1. ScMoCr4 (space group F-43m): PET-OMat-S (machine-learned potential) formation enthalpy 0.04 eV atom⁻¹
2. YAgGe (space group P6_3mc): MS-PBEl average DOS within approximately ±0.2 eV of the Fermi level 0.136 states/eV per atom